Simulation summary

a shorted capacitor of wurtzite Al0.86B0.14N (0001) between WSi2(110) electrodes (8 cation planes thick, ordered alloy with zigzag chains of the rarer cation, tetragonal WSi2 strained to fit the film, single domain) was studied in HSE06 band edges on the r2SCAN+rVV10 line-up (remark: this method missed its lab check; an interface reacted), where its electron barrier height for polarization directed away from the interface equals 3.18 eV, its electron barrier Φ_e at the interface with positive bound polarization charge equals 2.67 eV, its p-type Schottky barrier with polarisation pointing away from the interface equals 2.66 eV and its hole Schottky barrier height with polarization pointing toward the interface equals 3.16 eV. a shorted capacitor of tetragonal (P4mm) PbTiO3 (001) on SrO-ended SrRuO3(001) and under Au(001) (17 cation planes thick, ending in TiO2, cubic perovskite SrRuO3 and fcc Au strained to fit the film, abrupt single-domain model, polarized away from the top interface) was studied in spin-polarized r2SCAN+rVV10 on geometries relaxed without spin (remark: the same calculation in HSE06 missed its lab check; the top electrode is strained by up to 5.7%; sensitive to the k-mesh; carriers spilled into the film in r2SCAN+rVV10, so barriers and fields reflect a pinned band edge, not the interface), where its electron barrier height for polarization directed away from the interface equals 0.92 eV, its electron barrier Φ_e at the interface with positive bound polarization charge equals -0.34 eV, its p-type Schottky barrier with polarisation pointing away from the interface equals 1.04 eV and its hole Schottky barrier height with polarization pointing toward the interface equals 2.30 eV. a shorted capacitor of polar (Pca21) HfO2 (001) between NiO2-ended LaNiO3(001) electrodes (8 cation planes thick, cubic perovskite LaNiO3 strained to fit the film, abrupt single-domain model, polarization counted from cubic fluorite) was studied in LDA on r2SCAN+rVV10 geometries (remark: the same calculation in HSE06 missed its lab check; the electrode is strained by up to 6.6%; an electrode reconstructed; sensitive to spin; a band edge is near the Fermi level in r2SCAN+rVV10, so carriers may spill into the film), where its electron barrier height for polarization directed away from the interface equals 4.12 eV, its electron barrier Φ_e at the interface with positive bound polarization charge equals 4.12 eV, its p-type Schottky barrier with polarisation pointing away from the interface equals 0.16 eV and its hole Schottky barrier height with polarization pointing toward the interface equals 0.16 eV. the Mo/o-Hf0.5Zr0.5O2/Mo stack in short circuit ((001)-oriented Pca2_1 film, (110)-oriented metal) (film 8 cation planes thick, ordered alloying, bcc Mo at the film's in-plane lattice constant, sharp monodomain, cubic fluorite reference for P, Nb monolayer substituting the top electrode's film-side first plane, polarization pointing from the top interface toward the bottom) was studied in PBEsol with a finer k-mesh on r2SCAN+rVV10 geometries (remark: the same calculation in HSE06 missed its lab check), where its electron barrier height for polarization directed away from the interface equals 0.84 eV, its electron barrier Φ_e at the interface with positive bound polarization charge equals 1.40 eV, its p-type Schottky barrier with polarisation pointing away from the interface equals 3.20 eV and its hole Schottky barrier height with polarization pointing toward the interface equals 2.64 eV. Within LDA on r2SCAN+rVV10 geometries, a shorted capacitor of polar (Pca21) HfO2 (001) between Mo(110) electrodes (8 cation planes thick, bcc Mo strained to fit the film, abrupt single-domain model, polarization counted from cubic fluorite, with 1 O removed for each outermost cation at its top interface, polarized away from the top interface) (remark: the same calculation in HSE06 missed its lab check) is found to have an electron barrier height for polarization directed away from the interface of 1.32 eV, an electron barrier Φ_e at the interface with positive bound polarization charge of 2.01 eV, a p-type Schottky barrier with polarisation pointing away from the interface of 3.02 eV and a hole Schottky barrier height with polarization pointing toward the interface of 2.32 eV. Within LDA on r2SCAN+rVV10 geometries, a shorted capacitor of tetragonal (P4mm) PbTiO3 (001) on SrO-ended SrRuO3(001) and under SrO-ended SrVO3(001) (17 cation planes thick, ending in TiO2, cubic perovskite SrRuO3 and cubic perovskite SrVO3 strained to fit the film, abrupt single-domain model, polarized away from the top interface, reached by spontaneous reversal from the opposite polarity) (remark: the same calculation in HSE06 missed its lab check; carriers spilled into the film in r2SCAN+rVV10, so barriers and fields reflect a pinned band edge, not the interface) is found to have an electron barrier height for polarization directed away from the interface of 0.77 eV, an electron barrier Φ_e at the interface with positive bound polarization charge of -0.26 eV, a p-type Schottky barrier with polarisation pointing away from the interface of 0.79 eV and a hole Schottky barrier height with polarization pointing toward the interface of 1.82 eV. Within PBEsol with a finer k-mesh on r2SCAN+rVV10 geometries, a metal-ferroelectric-metal stack of (111)-oriented Pca2_1 Hf0.5Zr0.5O2 and Pt(111) electrodes at zero bias (6 cation planes thick, ordered alloy, fcc Pt strained to fit the film, abrupt single-domain model, polarization counted from cubic fluorite, with 1/2 O added for each outermost cation at its top interface, polarized toward the top interface) (remark: the same calculation in HSE06 missed its lab check; an electrode reconstructed; the film became distorted at an interface) is found to have an electron barrier height for polarization directed away from the interface of 2.33 eV, an electron barrier Φ_e at the interface with positive bound polarization charge of 3.17 eV, a p-type Schottky barrier with polarisation pointing away from the interface of 1.75 eV and a hole Schottky barrier height with polarization pointing toward the interface of 0.90 eV. Within r2SCAN+rVV10, a shorted capacitor of polar (Pca21) ZrO2 (001) between W(110) electrodes (8 cation planes thick, bcc W strained to fit the film, abrupt single-domain model, polarization counted from cubic fluorite, with 1/2 H added for each outermost cation at its top interface, polarized toward the top interface) (remark: the same calculation in HSE06 missed its lab check) is found to have an electron barrier height for polarization directed away from the interface of 1.57 eV, an electron barrier Φ_e at the interface with positive bound polarization charge of 1.72 eV, a p-type Schottky barrier with polarisation pointing away from the interface of 2.84 eV and a hole Schottky barrier height with polarization pointing toward the interface of 2.70 eV. a hexagonal wurtzite Ga0.67Sc0.33N(0001) slab between the Ni-terminated (001) surfaces of two NiAl electrodes shorted together (8-cation-plane alloy film, zigzag-chain minority-cation order, CsCl-type NiAl strained to match, abrupt contacts, single-domain state) was studied in PBEsol with a finer k-mesh on r2SCAN+rVV10 geometries (remark: the same calculation in HSE06 missed its lab check), where its electron barrier height for polarization directed away from the interface equals 1.81 eV, its electron barrier Φ_e at the interface with positive bound polarization charge equals 1.36 eV, its p-type Schottky barrier with polarisation pointing away from the interface equals 1.23 eV and its hole Schottky barrier height with polarization pointing toward the interface equals 1.67 eV. Within PBEsol on r2SCAN+rVV10 geometries, a hexagonal wurtzite Al0.67Sc0.33N(0001) slab between the Ti-terminated (111) surfaces of two TiN electrodes shorted together (8 ML (cation planes), minority cation in zigzag chains, rocksalt TiN strained in-plane to the film, sharp interfaces, single domain, interfacial metal layer of the top electrode replaced by Mo, P pointing toward the top interface) (remark: the same calculation in HSE06 missed its lab check; the electrode is strained by up to 5.6%) is found to have an electron barrier height for polarization directed away from the interface of 0.51 eV, an electron barrier Φ_e at the interface with positive bound polarization charge of 1.40 eV, a p-type Schottky barrier with polarisation pointing away from the interface of 2.38 eV and a hole Schottky barrier height with polarization pointing toward the interface of 1.48 eV. a shorted capacitor of polar (Pca21) Hf0.5Zr0.5O2 (001) between W(110) electrodes (8 cation planes thick, ordered alloy, bcc W strained to fit the film, single domain, polarization counted from cubic fluorite, with Sn in place of all the outermost cations at its top interface, polarized toward the top interface) was studied in PBEsol on r2SCAN+rVV10 geometries (remark: the same calculation in HSE06 missed its lab check; an interface reacted), where its electron barrier height for polarization directed away from the interface equals 1.54 eV, its electron barrier Φ_e at the interface with positive bound polarization charge equals 2.18 eV, its p-type Schottky barrier with polarisation pointing away from the interface equals 2.57 eV and its hole Schottky barrier height with polarization pointing toward the interface equals 1.94 eV. a shorted capacitor of wurtzite Al0.67Sc0.33N (0001) between W(110) electrodes (8 cation planes thick, ordered alloy with zigzag chains of the rarer cation, bcc W strained to fit the film, abrupt single-domain model, with 1/3 N removed for each outermost cation at its top interface, polarized away from the top interface) was studied in RPBE on r2SCAN+rVV10 geometries (remark: the same calculation in HSE06 missed its lab check), where its electron barrier height for polarization directed away from the interface equals 0.84 eV, its electron barrier Φ_e at the interface with positive bound polarization charge equals 1.32 eV, its p-type Schottky barrier with polarisation pointing away from the interface equals 2.15 eV and its hole Schottky barrier height with polarization pointing toward the interface equals 1.66 eV.